{"formula": "PtIBr", "sg": "P2₁/c, #14", "xc": "r2SCAN+D4", "cell volume per atom [A^3/atom]": 30.2}
{"formula": "V₃Re₂Os₂Al", "sg": "R3̄m, #166", "xc": "r²SCAN", "computed bandgap energy [eV]": 0.00}